DFT results

bixbyite In2O3, Li in an interstitial position (Li_{i}) | the study of a defect (r2SCAN, against HSE06's band edges) | ΔEf of the defect at midgap under optimal growth conditions for its formation -0.77 eV | interstitial formation energy at mid-gap (elemental reference) -2.41 eV
Zn17MnW18N36 (space group P-3m1) | r2SCAN meta-GGA | modulus of elasticity in shear 127 GPa | modulus of elasticity in tension 332 GPa
Y16Si12S (space group P1, #1), no spin | r2SCAN meta-GGA | E_form -0.8 eV atom⁻¹
RuNb2Ta3 (space group C2/m, #12), (101)-oriented surface | r2SCAN meta-GGA | specific surface energy 2.6 J/m^2
LuInO3 (space group Ibca) | HSE06 hybrid DFT | calculated Eg^dir 3.60 eV
CuY3SiSe7 (space group P6_3, #173) | HSE06 hybrid DFT | E_form -1.5 eV atom⁻¹
PdZr4Si (space group P4/mcc, #124), (001)-oriented surface | r2SCAN meta-GGA | electron work function 4.1 eV
Ga4As3P (space group P-43m, #215), Be incorporated on the Ga sublattice (Be_{Ga}) | the study of a defect (r2SCAN, against HSE06's band edges) | ΔEf of the defect at midgap under optimal growth conditions for its formation -0.14 eV
Mo2LiO4 (space group Imma, #74), neutral Mo vacancy defect (Vac_{Mo}) | r2SCAN+U | net moment change per monovacancy (ΔM_vac) 2 μB
chalcopyrite MgGeP2 | derived from a search for surface states (r2SCAN) (remark: may differ on a face or cut of like energy) | semi-local surface gap normalised to the bulk value, Eg,surf/Eg,bulk 68 %
Ta5HfC5 (space group C2/m, #12) | r2SCAN meta-GGA | E_form -0.8 eV atom⁻¹
Ge2Te2Se (space group Fdd2, #43) | r2SCAN+rVV10 | E_form -0.1 eV atom⁻¹
SnMnSb2O8 (space group Cmmm, #65) | r2SCAN meta-GGA | theoretical density 6.35 g/cm^3 | decomposition energy (negative if stable) 28 meV per atom | cohesive energy 4.57 eV atom⁻¹ | D(EF) 0.13 per eV per atom
La4As3S (space group R-3m, #166) | r2SCAN+rVV10 | theoretical density 5.94 g/cm^3 | decomposition energy (negative if stable) 12 meV per atom | cohesive energy 5.65 eV atom⁻¹ | D(EF) 0.26 per eV per atom
2H-BaCoO3 (space group P63/mmc) | r2SCAN meta-GGA | equilibrium crystal shape (ECS) elongation 1.72 | ECS flatness 1 | relative area of the most exposed facet family in the Wulff construction 62 % | average surface energy of the equilibrium crystal shape 0.79 J/m^2 | formation energy at a particle size of 5 nm -1.966 eV atom⁻¹ | sphericity of the equilibrium crystal shape 0.89
Ga4Cu3AgSe8 (space group P1, #1) | HSE06 hybrid DFT | Nv*K* for holes (HSE06) 0.9 | minimum effective mass of holes over all directions at the HSE06 level 0.45 m_e | maximum effective mass of holes over all directions with the HSE06 hybrid functional 0.73 m_e | smallest HSE06-calculated vertical energy distance from the hole band to the next band near the VB edge 0.05 eV | assured hole complexity factor calculated with the HSE06 hybrid functional 0.9 | assured HSE06 hole DOS effective mass 0.56 m_e